DFT results

Within r2SCAN+rVV10, Ba2GeTe2Se2 (P21/m) is found to have a √⟨u_a²⟩ of Te at 298 K of 0.135 angstrom, a √⟨u_b²⟩ of Te at 298 K of 0.161 angstrom, a √⟨u_c²⟩ of Te at 298 K of 0.116 angstrom, a √⟨u_a²⟩ of Se at 298 K of 0.127 angstrom, a √⟨u_b²⟩ of Se at 298 K of 0.105 angstrom and a √⟨u_c²⟩ of Se at 298 K of 0.128 angstrom.
orthorhombic Ga2Se3 was studied in r2SCAN+rVV10, where its √⟨u_a²⟩ of Ga at 298 K equals 0.103 angstrom, its √⟨u_b²⟩ of Ga at 298 K equals 0.105 angstrom, its √⟨u_c²⟩ of Ga at 298 K equals 0.106 angstrom, its √⟨u_a²⟩ of Se at 298 K equals 0.113 angstrom, its √⟨u_b²⟩ of Se at 298 K equals 0.104 angstrom and its √⟨u_c²⟩ of Se at 298 K equals 0.099 angstrom.
Within r2SCAN+rVV10, calcium aluminum telluride (CaAl4Te7) (Pmn21) is found to have a √⟨u_a²⟩ of Te at 298 K of 0.118 angstrom, a √⟨u_b²⟩ of Te at 298 K of 0.133 angstrom and a √⟨u_c²⟩ of Te at 298 K of 0.126 angstrom.
lanthanum iron chromium oxide (La2FeCrO6) (P21/c) was studied in r2SCAN+U, where its √⟨u_a²⟩ of La at 298 K equals 0.070 angstrom, its √⟨u_b²⟩ of La at 298 K equals 0.073 angstrom, its √⟨u_c²⟩ of La at 298 K equals 0.069 angstrom, its √⟨u_a²⟩ of Fe at 298 K equals 0.062 angstrom, its √⟨u_b²⟩ of Fe at 298 K equals 0.062 angstrom and its √⟨u_c²⟩ of Fe at 298 K equals 0.061 angstrom.
BaGa2Ge2O8 (P21/c) was studied in r²SCAN, where its √⟨u_a²⟩ of Ge at 298 K equals 0.082 angstrom, its √⟨u_b²⟩ of Ge at 298 K equals 0.078 angstrom, its √⟨u_c²⟩ of Ge at 298 K equals 0.086 angstrom, its √⟨u_a²⟩ of O at 298 K equals 0.111 angstrom, its √⟨u_b²⟩ of O at 298 K equals 0.111 angstrom and its √⟨u_c²⟩ of O at 298 K equals 0.116 angstrom.
Within r2SCAN+U, BaCaCo2F8 (P-1) is found to have a √⟨u_a²⟩ of Co at 298 K of 0.112 angstrom, a √⟨u_b²⟩ of Co at 298 K of 0.099 angstrom, a √⟨u_c²⟩ of Co at 298 K of 0.094 angstrom, a √⟨u_a²⟩ of F at 298 K of 0.131 angstrom, a √⟨u_b²⟩ of F at 298 K of 0.131 angstrom and a √⟨u_c²⟩ of F at 298 K of 0.120 angstrom.
Within r²SCAN, ScOF (P21/c) is found to have a √⟨u_a²⟩ of Sc at 298 K of 0.073 angstrom, a √⟨u_b²⟩ of Sc at 298 K of 0.074 angstrom, a √⟨u_c²⟩ of Sc at 298 K of 0.080 angstrom, a √⟨u_a²⟩ of O at 298 K of 0.093 angstrom, a √⟨u_b²⟩ of O at 298 K of 0.087 angstrom and a √⟨u_c²⟩ of O at 298 K of 0.089 angstrom.
lithium gallium chloride (LiGaCl3) (Pnma) was studied in r²SCAN, where its √⟨u_a²⟩ of Li at 298 K equals 0.206 angstrom, its √⟨u_b²⟩ of Li at 298 K equals 0.229 angstrom, its √⟨u_c²⟩ of Li at 298 K equals 0.218 angstrom, its √⟨u_a²⟩ of Ga at 298 K equals 0.126 angstrom, its √⟨u_b²⟩ of Ga at 298 K equals 0.138 angstrom and its √⟨u_c²⟩ of Ga at 298 K equals 0.131 angstrom.
Within r²SCAN, bismuth titanium oxide (Bi4Ti3O12) (Cc) is found to have a √⟨u_a²⟩ of O at 298 K of 0.103 angstrom, a √⟨u_b²⟩ of O at 298 K of 0.098 angstrom and a √⟨u_c²⟩ of O at 298 K of 0.094 angstrom.
Within r²SCAN, Sr2GaGeN (P21/m) is found to have a √⟨u_a²⟩ of Sr at 298 K of 0.094 angstrom, a √⟨u_b²⟩ of Sr at 298 K of 0.096 angstrom, a √⟨u_c²⟩ of Sr at 298 K of 0.093 angstrom, a √⟨u_a²⟩ of Ga at 298 K of 0.083 angstrom, a √⟨u_b²⟩ of Ga at 298 K of 0.086 angstrom and a √⟨u_c²⟩ of Ga at 298 K of 0.101 angstrom.
scandium aluminum selenide (ScAlSe3) (Pnma) was studied in r2SCAN+rVV10, where its √⟨u_a²⟩ of Se at 298 K equals 0.110 angstrom, its √⟨u_b²⟩ of Se at 298 K equals 0.098 angstrom and its √⟨u_c²⟩ of Se at 298 K equals 0.109 angstrom.
Within r2SCAN+U, magnesium cobalt oxide (Mg2Co3O8) (P-1) is found to have a √⟨u_a²⟩ of Mg at 298 K of 0.078 angstrom, a √⟨u_b²⟩ of Mg at 298 K of 0.075 angstrom, a √⟨u_c²⟩ of Mg at 298 K of 0.074 angstrom, a √⟨u_a²⟩ of Co at 298 K of 0.053 angstrom, a √⟨u_b²⟩ of Co at 298 K of 0.055 angstrom and a √⟨u_c²⟩ of Co at 298 K of 0.058 angstrom.
calcium aluminum fluoride (CaAlF5) (P21/c) was studied in r²SCAN, where its √⟨u_a²⟩ of Ca at 298 K equals 0.085 angstrom, its √⟨u_b²⟩ of Ca at 298 K equals 0.084 angstrom, its √⟨u_c²⟩ of Ca at 298 K equals 0.082 angstrom, its √⟨u_a²⟩ of Al at 298 K equals 0.077 angstrom, its √⟨u_b²⟩ of Al at 298 K equals 0.079 angstrom and its √⟨u_c²⟩ of Al at 298 K equals 0.075 angstrom.
Within r²SCAN, La3WO6(BO3) (P63) is found to have a √⟨u_c²⟩ of La at 298 K of 0.078 angstrom, a La RMS displacement ⊥ c at 298 K of 0.076 angstrom, a √⟨u_c²⟩ of W at 298 K of 0.067 angstrom, a W RMS displacement ⊥ c at 298 K of 0.065 angstrom, a √⟨u_c²⟩ of B at 298 K of 0.083 angstrom and a B RMS displacement ⊥ c at 298 K of 0.080 angstrom.
magnesium palladium oxide (Mg2Pd3O8) (C2/m) was studied in r²SCAN, where its √⟨u_a²⟩ of Mg at 298 K equals 0.080 angstrom, its √⟨u_b²⟩ of Mg at 298 K equals 0.074 angstrom, its √⟨u_c²⟩ of Mg at 298 K equals 0.083 angstrom, its √⟨u_a²⟩ of Pd at 298 K equals 0.069 angstrom, its √⟨u_b²⟩ of Pd at 298 K equals 0.055 angstrom and its √⟨u_c²⟩ of Pd at 298 K equals 0.057 angstrom.
CoCr2SeS3 (Imm2) was studied in r²SCAN, where its √⟨u_a²⟩ of Co at 298 K equals 0.081 angstrom, its √⟨u_b²⟩ of Co at 298 K equals 0.080 angstrom, its √⟨u_c²⟩ of Co at 298 K equals 0.081 angstrom, its √⟨u_a²⟩ of Cr at 298 K equals 0.074 angstrom, its √⟨u_b²⟩ of Cr at 298 K equals 0.074 angstrom and its √⟨u_c²⟩ of Cr at 298 K equals 0.075 angstrom.